Task: estimate the SevenNet-l3i5 (machine-learned potential) result for TiSi (titanium monosilicide) (Cmmm, #65).
Answer: volume 15 Å³ per atom

Q: What does PBEsol give for the neutral Te vacancy (VTe) (site 4 of 5) in SnGeSb2Te5 (Cm, #8) (36-atom cell)?
A: The mean outward shift of the defect site's first shell of neighbours is -0.087 Å and the largest shift of a host atom is 0.471 Å.